At the PET-OMat-S (machine-learned potential) level, Ga4AlP5 [Imm2] (-2.4% biaxial strain in the (001) plane) shows a total energy per atom referenced to zero strain of 10.07 meV per atom and a mean in-plane stress σ_∥ (positive = tensile) of -3.319 GPa. At the GFN1-xTB (tight binding) level, Ti3HfC3N [No. 160] ((0001)-plane biaxial strain: -1.5%) shows a total energy per atom referenced to zero strain of 6.245 meV per atom and a mean in-plane stress σ_∥ (positive = tensile) of -7.422 GPa. According to DFT-PBEsol, SrTiGeO5 [P21/c] (+1.2% biaxial strain in the (001) plane) has a total energy per atom referenced to zero strain of 2.415 meV per atom and a mean in-plane stress σ_∥ (positive = tensile) of 2.500 GPa. At the r2SCAN+rVV10 level, Al2PSb [R3m] (+1% biaxial strain in the (0001) plane) shows a total energy per atom referenced to zero strain of 2.234 meV per atom and a mean in-plane stress σ_∥ (positive = tensile) of 1.461 GPa. According to PET-OMAD-S (machine-learned potential), cubic ZrOS ((001) in-plane biaxial strain of +2.25%, no out-of-plane cell relaxation) has a total energy per atom referenced to zero strain of 14.44 meV per atom and a mean in-plane stress σ_∥ (positive = tensile) of 6.452 GPa. At the SevenNet-0 (machine-learned potential) level, a freestanding sheet of PtZrS4 (uniaxial strain of -1% in the sheet plane, transverse to the shortest primitive vector) shows a total energy per atom referenced to zero strain of 0.371 meV per atom and a uniaxial membrane stress (negative in compression) of -0.328 N/m. At the DFT-PBE level, In2GaAs3 [I-4m2] (-2.4% biaxial strain in the (001) plane, other dimensions held) shows a total energy per atom referenced to zero strain of 13.27 meV per atom and a mean in-plane stress σ_∥ (positive = tensile) of -3.202 GPa. At the PET-OMat-S+D3(BJ) (machine-learned potential) level, rutile GeO2 (applied [110]–[001] shear of +1.5%) shows a total energy per atom referenced to zero strain of 0.968 meV per atom and a τ of 2.122 GPa. At the DFT-PBEsol level, Co3RhRu4 [No. 25] ((001)-plane biaxial strain: -2%) (remark: doubtful) shows a total energy per atom referenced to zero strain of 18.71 meV per atom. According to PET-OMAD-S (machine-learned potential), trigonal Te [No. 152] ((10-10)-plane biaxial strain: -1.5%) has a total energy per atom referenced to zero strain of 1.320 meV per atom and a mean in-plane stress σ_∥ (positive = tensile) of -0.347 GPa. According to DFT-r2SCAN, BiPtY [No. 216] ((111)-plane biaxial strain: -4.5%) has a total energy per atom referenced to zero strain of 60.82 meV per atom and a mean in-plane stress σ_∥ (positive = tensile) of -8.852 GPa. According to DFT-PBE, AlInSc2N4 [No. 12] (applied [010]–[100] shear of +6.75%) has a total energy per atom referenced to zero strain of 12.92 meV per atom and a τ of 5.566 GPa. At the MACE-MPA-0 (machine-learned potential) level, Co5Ge2Si3 [No. 12] ((001)-plane biaxial strain: +1.5%) shows a total energy per atom referenced to zero strain of 2.819 meV per atom and a mean in-plane stress σ_∥ (positive = tensile) of 2.542 GPa. At the MACE-MPA-0 (machine-learned potential) level, SnInAg6 [No. 123] ((001)-plane biaxial strain: -1.5%) shows a total energy per atom referenced to zero strain of 1.558 meV per atom and a mean in-plane stress σ_∥ (positive = tensile) of -0.911 GPa. According to MACE-MPA-0 (machine-learned potential), CuBa2HgO4 [No. 123] (+1.5% strain along [100], no Poisson relaxation) has a total energy per atom referenced to zero strain of 1.615 meV per atom and an applied uniaxial stress (σ > 0 for tension) of 1.786 GPa. According to GFN1-xTB (tight binding), SnSi3C4 [No. 215] (+0.5% strain applied along the [111] axis) has a total energy per atom referenced to zero strain of 0.319 meV per atom and an applied uniaxial stress (σ > 0 for tension) of 1.760 GPa. At the DFT-PBEsol level, Hf4CN2 [No. 67] ((001)-plane biaxial strain: +1.6%) (remark: doubtful) shows a total energy per atom referenced to zero strain of 8.058 meV per atom. According to DFT-PBE, IrAl5Cu [P-6m2] (+1.5% biaxial strain in the (0001) plane) (remark: doubtful) has a total energy per atom referenced to zero strain of 2.782 meV per atom. At the DFT-PBEsol level, MoWN2 [No. 164] ((10-10) in-plane biaxial strain of +2%, no out-of-plane cell relaxation) (remark: doubtful) shows a total energy per atom referenced to zero strain of 22.52 meV per atom. According to rev-vdW-DF2, W2Se3S [No. 8] ((001)-plane biaxial strain: +0.8%) has a total energy per atom referenced to zero strain of 1.612 meV per atom and a mean in-plane stress σ_∥ (positive = tensile) of 1.826 GPa. At the MACE-MPA-0 (machine-learned potential) level, Sc5In2N7 [I4/mmm] (-1% biaxial strain in the (110) plane) shows a total energy per atom referenced to zero strain of 2.853 meV per atom and a mean in-plane stress σ_∥ (positive = tensile) of -3.931 GPa. At the PET-OMAD-S (machine-learned potential) level, a freestanding sheet of Sb2S3 (ε_biax = +2.25% in plane) shows a total energy per atom referenced to zero strain of 4.366 meV per atom and an average in-plane stress σ_2D (+ tensile, − compressive) of 0.721 N/m. At the MACE-MPA-0 (machine-learned potential) level, SnTiPb2O6 [No. 99] ((110)-plane biaxial strain: +1.2%) shows a total energy per atom referenced to zero strain of 2.269 meV per atom and a mean in-plane stress σ_∥ (positive = tensile) of 2.167 GPa. At the DFT-PBEsol level, Ti3C2Ge [P63/mmc] (+1.6% biaxial strain in the (0001) plane, other dimensions held) shows a total energy per atom referenced to zero strain of 7.351 meV per atom and a mean in-plane stress σ_∥ (positive = tensile) of 7.150 GPa. At the MACE-MPA-0+D3(BJ) (machine-learned potential) level, Ta2ScLuO8 [No. 3] (-3% strain applied along the [001] axis) shows a total energy per atom referenced to zero strain of 7.069 meV per atom and an applied uniaxial stress (σ > 0 for tension) of -6.184 GPa. According to PBE+D3(BJ), MgBe3O4 [No. 121] ((100)-plane biaxial strain: -1.5%) has a total energy per atom referenced to zero strain of 3.156 meV per atom and a mean in-plane stress σ_∥ (positive = tensile) of -4.338 GPa. At the PET-OMat-S (machine-learned potential) level, BiAlO3 [R3m] (+3% biaxial strain in the (0001) plane) shows a total energy per atom referenced to zero strain of 20.84 meV per atom and a mean in-plane stress σ_∥ (positive = tensile) of 9.098 GPa. According to PET-MAD-S 1.6 (machine-learned potential), Pd3Rb2Se4 [No. 70] (+1% strain applied along the [010] axis) has a total energy per atom referenced to zero strain of 0.205 meV per atom and an applied uniaxial stress (σ > 0 for tension) of 0.234 GPa. According to DFT-PBEsol, TaW6 [C2/m] (-1.2% biaxial strain in the (001) plane) has a total energy per atom referenced to zero strain of 8.131 meV per atom and a mean in-plane stress σ_∥ (positive = tensile) of -6.926 GPa. According to optB88-vdW, WTiAs2 [No. 44] ((010)-plane biaxial strain: -0.5%) has a total energy per atom referenced to zero strain of 0.553 meV per atom and a mean in-plane stress σ_∥ (positive = tensile) of -1.115 GPa. At the MACE-MPA-0 (machine-learned potential) level, Ga2AlPAs2 [P3m1] (+0.75% biaxial strain in the (11-20) plane) shows a total energy per atom referenced to zero strain of 1.170 meV per atom and a mean in-plane stress σ_∥ (positive = tensile) of 1.099 GPa. At the DFT-r2SCAN level, TaScBa2O6 [No. 25] (+1.5% strain applied along the [100] axis) shows a total energy per atom referenced to zero strain of 2.490 meV per atom and an applied uniaxial stress (σ > 0 for tension) of 3.901 GPa.